DFT results

The reaction O-SiMe3* + Hf(NEtMe)4 → O-Hf(NEtMe)3* + SiMe3(NEtMe) (inhibitor's displacement; following O-H* + SiMe3(NMe2) → O-SiMe3* + HNMe2; the grafted Si is bonded to one O of the surface) on silanol-terminated SiO2(101) in the α-cristobalite structure, α_OH = 4.9 OH/nm² (single silanols only) (1.63 nm² surface cell) was studied in RPBE//r2SCAN+rVV10 (remark: not checked against measurements), where its E_ads before reaction (negative = bound) equals 0.75 eV and its energy change from the separated reactants to the separated products, at the energetically preferred site found equals -0.01 eV. The etch step (*Si)SiHCl2 + H2O(g) → *SiH + SiHCl2(OH)(g) (H2O breaking the last Si-Si back bond) on Si(111):H (1 H per top Si) (1.15 nm² surface cell) was studied in r2SCAN+rVV10 (remark: not checked against measurements), where its adsorption energy E_ads before reaction (negative = exothermic) equals -0.22 eV, its reaction energy from separated reactants to separated products equals -0.76 eV, its energy of reaction from infinitely separated reactants to surface-bound products prior to desorption equals -0.96 eV and its desorption energy of the gas-phase product equals 0.19 eV.